KTlO (space group C2/m), (010) surface, 3.6 Å film
functional: PBEsol+D3(BJ)
ionization energy: 3.83 eV

HfRh6Sb (space group P4/mmm, tetragonal), neutral interstitial C atom, 32-atom cell, from the pure elements
functional: PET-OMat-S (machine-learned potential)
defect formation enthalpy ΔHf: -0.33 eV